Crystal  Symmetry  Case  Theory  Remark  Result
4H-SiC  P63mc  interstitial Sb, in the lowest form on its migration path  DFT (r2SCAN)  a rival form or path lies close; not checked against measurements  ΔV_rel (q = +3, EF = EV) 21.4 Å³; relaxation volume in charge state +3 with the Fermi level at the conduction band minimum 22.4 Å³
m-hafnia  -  v_O-S_O complex, ground-state configuration along the migration path  DFT (PBEsol)  a rival form or path lies close; not checked against measurements  relaxation volume in charge state 0 1.6 Å³